First-principles data

Task: estimate the r²SCAN on HSE06 geometries result for Hf on Al's site in alpha-Al2O3 (R-3c) (charge 0, spin 1/2, about C3 symmetry, nucleus: Al with 6 O at 1.84 to 1.97 Å, 3.62 Å from the atom with the most spin, mean of 3 alike).
Answer: ²⁷Al nuclear quadrupole coupling constant (NQCC) 2.27 MHz and ∫(ρ↑ − ρ↓) dV over the atom's Voronoi cell 0.001 electrons